DFT (r2SCAN) run on amorphous form of InGaZnO4, In atom (neighbours O at 2.10, 2.11, 2.14 and 2.14 Å; nearest metal In at 2.93 Å; 1.91 Å from the defect) at an O vacancy (charge +1; the missing O was bonded to 2 In and 1 Zn; nearest metals In at 1.9 Å, In at 1.9 Å, Zn at 2.9 Å, Zn at 3.4 Å and Ga at 3.6 Å) (remark: a learned potential made the glass; this form is never the stable one in HSE06) finished: s-channel spin population in the atom's projector augmented-wave sphere = 0.037 electrons, l = 1 projected spin population in the atom's PAW augmentation sphere = 0.075 electrons, d-orbital spin population in the atom's PAW sphere = 0.014 electrons